Computed values

crystal; symmetry; case; functional; remark; specific surface energy [J/m²]
MnCoGe; P-62m; (10-10) face, 15.8 Å thin film; PBEsol; -; 2.24
Ni2AuIn; P6mm; (10-10) surface, 5.8 Å film; PBEsol; -; 1.41
Zr6NbRh5; Immm; (001) face, 6.9 Å thin film; HISS; doubtful: it includes the strain energy of another functional's geometry; 1.72
ZnInGa; C2/m; (001) face, 11.9 Å thin film; PET-OMAD-S (machine-learned potential); -; 0.76